Calculated properties

We ran r²SCAN+rVV10 with HSE06 band edges on the hexagonal AuSn(10-10)/monoclinic SrAl₄O₇(100) contact (remark: this method failed a lab check: a barrier's change between two metals on one substrate) and found that its n-SBH is 2.68 eV and its p-SBH is 2.91 eV.
When the zinc-blende ZnTe(110)/monoclinic ZrSe₃(001) interface is calculated with r²SCAN+rVV10 with HSE06 band edges, the VBO (ZnTe relative to ZrSe₃) is 0.379 eV and the CBO (ZnTe relative to ZrSe₃) is 1.47 eV.
When a film of tetragonal MgF₂(101) on apatite Ca₅P₃O₁₂F(10-11) is calculated with r²SCAN+rVV10, the work of separation W_sep is 0.671 J/m², the minimum distance across the interface d_min is 2.01 Å and the interface dipole is 1.07 eV.
We ran r²SCAN+rVV10 with HSE06 band edges on the PbFCl-type LaSF(001)/cubic GaAs(100) interface and found that its VBO (LaSF relative to GaAs) is -2.47 eV and its CBO (LaSF relative to GaAs) is -1.42 eV.
We ran r²SCAN+rVV10 with HSE06 band edges on the Al(100)/1L-WSi₂N₄ junction (remark: this method failed a lab check: a barrier's change between two contacts, against spectra) and found that its n-SBH is 1.25 eV and its p-SBH is 1.45 eV.
We ran r²SCAN+rVV10 with HSE06 band edges on Pnnm FeAs2(010) on Fdd2 Ba3P4(010), fit 3 and found that its VBO (FeAs₂ relative to Ba₃P₄) is -0.202 eV and its CBO (FeAs₂ relative to Ba₃P₄) is 0.0515 eV.
We ran r²SCAN+rVV10 with HSE06 band edges on a HfSe₂/ZrSe₂ van der Waals heterostructure (remark: this method failed a lab check: barrier for holes) and found that its VBO (ZrSe₂ relative to HfSe₂) is -0.0973 eV.
We ran HSE06 + SOC on the Ge–GaAs₀.₇₅P₀.₁₂₅Sb₀.₁₂₅ heterointerface grown on GaAs(110) and found that its VBO (Ge relative to GaAs₀.₇₅P₀.₁₂₅Sb₀.₁₂₅) is 0.429 eV, its calculated Eg(Ge) is 0.711 eV and its calculated Eg(GaAs₀.₇₅P₀.₁₂₅Sb₀.₁₂₅) is 1.19 eV.
When P63/mmc CrSb(10-11) on I4/mmm Ca4As2O(001) is calculated with r²SCAN+rVV10 (remark: this method failed a lab check: work of separation), the work of separation W_sep is 1.26 J/m².
We ran DFT (r2SCAN) on Sn₂Sr₃Li₂ [Immm] and found that its calculated energy gap is 0.00 eV.
We ran r²SCAN+rVV10 with HSE06 band edges on the fcc Ag(100)/hexagonal LiO(10-12) contact, fit 2 (remark: this method failed a lab check: a barrier's change between two metals on one substrate) and found that its n-SBH is 3.23 eV and its p-SBH is 1.13 eV.
When a film of cubic YPd₃(100) on cubic C(100), fit 3 is calculated with r²SCAN+rVV10, the minimum distance across the interface d_min is 2.11 Å.